[RPBE at r2SCAN's lattice] indium phosphide (InP), Si-P pair (Si_In–P_In), charge +1, Cs symmetry, local vibrational mode: the 2nd highest of 10 found about its light atoms (remark: the defect has a further local mode, which wasn't calculated; further local modes may be missing): harmonic mode frequency ω (64-site supercell, Brillouin zone sampled at one point) = 421 1/cm
[HSE06 at r2SCAN's lattice] low quartz (SiO₂), Na-C pair (Naᵢ–C_Si), charge +1, C1 symmetry, local vibrational mode: the 2nd highest of 5, in a phonon gap (remark: its lab check passed, but had no case like this): ν_harm = 1024 1/cm
[RPBE at r2SCAN's lattice] zinc selenide (ZnSe), interstitial H, charge +1, C3v symmetry, local vibrational mode: the highest of 2, mainly a stretch of Se-H: harmonic mode frequency ω (64-site supercell, Brillouin zone sampled at one point) = 2254 1/cm
[DFT-PBEsol] hydroxylated (101̄0) facet of hexagonal wurtzite ZnO holding 3.0 H₂O molecules per nm² alongside 3.0 terminal and 3.0 bridging OH groups per nm², band of the scissor of OH2 bonded to Zn (4 modes per cell), A_cell = 1.3 nm² (remark: such values missed their lab check in r2SCAN+rVV10): intensity-weighted mean harmonic frequency = 1630 1/cm
[PBEsol at r2SCAN's lattice] β-Si3N4 (space group P63/m), P on Si's site next to interstitial H, charge -2, C1 symmetry, local vibrational mode: the 2nd highest of 2, a bend or wag of H across its bond to N: ν_harm = 1180 1/cm
[DFT-PBEsol] hydroxylated monoclinic HfO2(001), with 7.6 bridging OH per nm², band of the bend of OH bonded to two Hf (the 3rd highest in wavenumber of 5 such; 4 modes per cell) at the reacting site after the step O-H* + HfCl4 → O-HfCl3* + HCl, 1.1 nm² cell (remark: such values missed their lab check in r2SCAN+rVV10; the product may have lower forms): intensity-weighted mean harmonic frequency = 769 1/cm
[r2SCAN+rVV10] hydroxyl-terminated α-Al₂O₃(0001) (15.3 μ-OH/nm²), gain peak (mostly the O-H stretch of hydrogen-bonded OH bonded to two Al and Hf; the lower in wavenumber of 2 such) in the infrared difference spectrum (after less before, reacting groups only, field normal to the surface, 20 cm-1 line width) of the step O-H* + HfCl4 → O-HfCl3* + HCl, A_cell = 1.4 nm² (remark: such values missed their lab check in r2SCAN+rVV10; the product may have lower forms): ν̃_harm = 3372 1/cm
[r2SCAN+rVV10] otherwise H-covered Ge(001)-2×1, with its top layer of Si, band of the bend of SiH bonded to Cl and two Ge (mixed with the wag of SiH2 bonded to two Ge; the lower in wavenumber of 2 such; one mode per cell) at the reacting site before the step Cl* + H* → HCl(g) (with both atoms from the first of two neighbouring top atoms that aren't dimerised (SiH-Cl and SiH-H); each site atom also has an outer H), 2.6 nm² cell: ν̃_harm = 660 1/cm, harmonic vibrational frequency upon H-to-D isotopic substitution = 493 1/cm
[DFT-PBEsol] diamond(111) with 1 ML of H (one on each surface C atom), band of the bend of CH bonded to three C (mixed with the motion of the slab's own bonds; 32 modes per cell), A_cell = 0.9 nm²: intensity-weighted mean harmonic frequency = 1180 1/cm
[DFT-r2SCAN] molybdenite (MoS₂) (space group P6₃/mmc), H-P pair (Hᵢ–P_S), 2H polytype, at the measured lattice, charge 0, C3v symmetry, local vibrational mode: the 2nd highest of 2, a bend or wag of H across its bond to P, 2-fold degenerate: ν_harm = 590 1/cm, harmonic vibrational wavenumber (fewer displacements, as in the comparison of functionals) = 592 1/cm
[r2SCAN+rVV10] clean Si0.5Ge0.5(001)-2×1, band of the antisymmetric Si-H stretch of SiH3 bonded to Si (one mode per cell) at the reacting site after the step SiH4(g) → SiH3* + H* (at the two atoms of one dimer (bare Si and bare Si)), A_cell = 2.5 nm² (remark: the product may have lower forms): ν̃_harm = 2214 1/cm, anharmonicity-corrected wavenumber (Morse model) = 2137 1/cm, harmonic vibrational frequency upon H-to-D isotopic substitution = 1600 1/cm
[DFT-r2SCAN] wurtzite GaN (space group P63mc), Sc on Ga's site next to interstitial H, charge +1, Cs symmetry, local vibrational mode: the 4th highest of 5, mostly of atoms other than the defect's H, in a phonon gap (remark: its lab check passed, but had no case like this): ν_harm = 507 1/cm, ω_harm (defect H → D) = 496 1/cm, harmonic LVM frequency for ¹⁵N instead of ¹⁴N at one nitrogen located 1.02 Å from the defect hydrogen = 496 1/cm
[r2SCAN+rVV10] Si(110) with adsorbed H covering the rest of the surface, band of the Si-H stretch of SiH bonded to Si (one mode per cell) at the reacting site after the step SiH2Cl* → SiH* + HCl(g) (at two bonded surface atoms (Si-SiH2Cl and Si-H)), A_cell = 1.3 nm² (remark: the product may have lower forms): ν̃_harm = 2021 1/cm, anharmonicity-corrected wavenumber (Morse model) = 1942 1/cm, harmonic vibrational frequency upon H-to-D isotopic substitution = 1453 1/cm
[DFT-r2SCAN] 4H-SiC, P-F pair (P_Si–F_C), 4H polytype, charge 0, C1 symmetry, local vibrational mode: the only one, mostly of atoms other than the defect's F and P, in a phonon gap (remark: its lab check passed, but had no case like this): ν_harm = 710 1/cm, ω_harm (one ¹²C → ¹³C, 1.89 Å from defect P) = 691 1/cm
[ωB97X-D3(BJ)] gaseous PHCl⁻, singlet, anion of: chlorohydridophosphorus: harm. freq. (mode 1/3, ascending) = 416 1/cm, harm. freq. (mode 2/3, ascending) = 840 1/cm, harm. freq. (mode 3/3, ascending) = 2349 1/cm
[HSE06 at r2SCAN's lattice] β-Ga₂O₃ (space group C2/m), O-H pair (Oᵢ–Hᵢ), charge +1, at a 3-fold site of O, C1 symmetry, local vibrational mode: the 2nd highest of 4, a bend or wag of H across its bond to O: harmonic mode frequency ω (80-site supercell, Brillouin zone sampled at one point) = 1292 1/cm